NaLiPb2Cl6 (space group R3), on the lattice of NaLiSn2Cl6; hybrid DFT (HSE06); calculated E_gap: 4.82 eV